DFT results

Within r2SCAN, B20 RhSn is found to have a bulk modulus of 160 GPa.
Within r2SCAN, hexagonal Au2 Cu1 In3 Sc3 (space group P-62m) is found to have a bulk modulus of 102 GPa.
Within r2SCAN, monoclinic Fe1 Mo1 O5 P1 (space group C2/c) is found to have a density of 4.62 g/cm³, an energy above competing phases of 79 meV/atom and a cohesive energy of 5.44 eV/atom.
hexagonal Cd1 Zr5 (space group P-62m) was studied in r2SCAN, where its density equals 6.89 g/cm³, its energy above competing phases equals 67 meV/atom, its cohesive energy equals 4.92 eV/atom and its states at Fermi level equals 0.61 per eV per atom.
tetragonal Ba2 Cr1 I1 O3 (space group P4/nmm) was studied in r²SCAN+rVV10, where its density equals 5.91 g/cm³ and its cohesive energy equals 5.20 eV/atom.
rhombohedral F6 Tl1 W1 (space group R-3m) was studied in r2SCAN, where its formation energy equals -2.64 eV/atom.
Within r2SCAN, K2AgCuF6 (space group P4/mbm) is found to have a theoretical band gap of 0.00 eV.
Within r2SCAN, cubic Ca4 Co3 H12 (space group Im-3m) is found to have a formation energy of -0.54 eV/atom.
Y(CN2)I (space group Pmmn) was studied in r²SCAN+rVV10, where its density equals 3.91 g/cm³ and its cohesive energy equals 5.70 eV/atom.
Mg4TiSi3O12 (space group P1) was studied in HSE06, where its volume equals 10.5 Å³/atom.
Within PBE, tetragonal Cs2 Ge2 Se5 Si1 (space group P-421m) is found to have a volume of 37.5 Å³/atom.
Within r2SCAN, cubic Mn1 Zn7 (space group Fm-3m) is found to have a density of 7.64 g/cm³, an energy above competing phases of 12 meV/atom, a cohesive energy of 1.73 eV/atom and a states at Fermi level of 0.28 per eV per atom.
Within the learned potential PET-MAD, at its own relaxed structure and not DFT's, orthorhombic Pd4 Rb1 S2 (space group Cmmm) is found to have a volume, as a learned potential alone relaxes it of 19.91 Å³ per atom, a formation energy, as a learned potential alone relaxes it of -0.521 eV per atom and an energy above rivals, as a learned potential alone relaxes it of 34 meV per atom.
Within PBEsol, LiCuFeF6 (space group P42nm) is found to have a largest atomic moment of 3.73 μB, a magnetisation of 0.47 T, a size of the spin polarisation at Fermi level of 100 % and a lead of parallel spins over the best other order of 4 meV per magnetic atom.
Within r2SCAN, tetragonal Mn1 Ni1 P1 (space group P4/nmm) is found to have a volume of 12.2 Å³/atom.
Sc3Ni3As2S (space group P-62m) was studied in PBE, where its net magnetic moment equals 0.00 μB/atom.